Calculated properties

Ca₃Zn₂O₅ (R-3m) by rigid-ion Morse (force field) → Hill shear modulus 57.07 GPa, isotropic Young's modulus in the Voigt–Reuss–Hill (VRH) scheme 150.1 GPa, second-order elastic constant C11 185.9 GPa, second-order elastic constant C12 113.3 GPa, second-order elastic constant C13 93.69 GPa, second-order elastic constant C33 245.0 GPa
IrAgRuAl₉ (P4mm) by MACE-MPA-0 (machine-learned potential) → Hill shear modulus 26.06 GPa, isotropic Young's modulus in the Voigt–Reuss–Hill (VRH) scheme 73.20 GPa, second-order elastic constant C11 175.8 GPa, second-order elastic constant C12 101.7 GPa, second-order elastic constant C13 104.5 GPa, second-order elastic constant C33 176.1 GPa
open-framework elemental silicon (Si24) by PET-OMat-S (machine-learned potential) → Hill shear modulus 45.25 GPa, isotropic Young's modulus in the Voigt–Reuss–Hill (VRH) scheme 113.0 GPa, structural energy difference relative to the Ia-3 form -65.30 meV/atom, Poisson's ratio (Voigt–Reuss–Hill average) 0.248, theoretical Vickers hardness (H_v, empirical model) 6.833 GPa, polycrystalline longitudinal sound velocity 7.989 km s⁻¹; vs measured: Si (Fd-3m): shear modulus = 66.2 GPa, longitudinal speed of sound = 8430 m/s, or 8.43 km/s; Si (diamond cubic, Fd-3m): Poisson's ratio = 0.28 (300 K, (100) orientation); Si (diamond, Fd-3m): Knoop hardness = 1150 kgf/mm², or 11.28 GPa (300 K); Si (phase not stated): Young's modulus = 164 GPa (polycrystal, indentation modulus, as-grown fluidized-bed granules, nanoindentation)
In₅GaP₅Sb (P3m1) by PET-MAD-S 1.6 (machine-learned potential) → Hill shear modulus 28.58 GPa, isotropic Young's modulus in the Voigt–Reuss–Hill (VRH) scheme 74.26 GPa, second-order elastic constant C11 98.92 GPa, second-order elastic constant C12 44.87 GPa, second-order elastic constant C13 34.68 GPa, second-order elastic constant C33 129.5 GPa
ScGaN2 (P3m1), at 5 GPa by PET-OMat-S (machine-learned potential) → Hill shear modulus 56.98 GPa, isotropic Young's modulus in the Voigt–Reuss–Hill (VRH) scheme 153.2 GPa, second-order elastic constant C11 256.6 GPa, second-order elastic constant C12 124.0 GPa, second-order elastic constant C13 128.8 GPa, second-order elastic constant C33 203.5 GPa
rock-salt lead monotelluride (Fm-3m) by GFN1-xTB (tight binding) → Hill shear modulus 49.36 GPa, isotropic Young's modulus in the Voigt–Reuss–Hill (VRH) scheme 126.6 GPa, second-order elastic constant C11 318.7 GPa, second-order elastic constant C12 -13.90 GPa, second-order elastic constant C44 14.82 GPa, Poisson's ratio (Voigt–Reuss–Hill average) 0.282; vs measured: shear modulus = 22.6 GPa, Young's modulus = 58 GPa, C11 = 107.95 GPa (altaite, 298 K), C12 = 7.7 GPa (300 K), C44 = 13 GPa (rock salt, 300 K), Poisson's ratio = 0.27 (cubic, 293 K, polycrystal average from single-crystal data)
TaSbO₅ (Amm2) by SevenNet-0 (machine-learned potential) → Hill shear modulus 67.42 GPa, isotropic Young's modulus in the Voigt–Reuss–Hill (VRH) scheme 180.0 GPa, maximum zone-centre vibrational frequency of the computational cell 942.4 cm⁻¹
ordered Hg₀.₅Zn₀.₅S (R3m), on the lattice of CdZnS2 by MACE-MPA-0 (machine-learned potential) → Hill shear modulus 21.17 GPa, isotropic Young's modulus in the Voigt–Reuss–Hill (VRH) scheme 57.04 GPa, second-order elastic constant C11 93.06 GPa, second-order elastic constant C12 44.92 GPa, second-order elastic constant C13 42.47 GPa, second-order elastic constant C33 117.1 GPa